Formula, Symmetry, System, Method, Result
LiCaGaAs₂, No. 156, -3.6% equibiaxial strain in (0001), GGA-PBEsol, strain normal to the (0001) plane 2.048 %
Ta₆VC₇, No. 71, -, r2SCAN+rVV10, density of states within about 0.4 eV of the Fermi level 0.363 states/eV per atom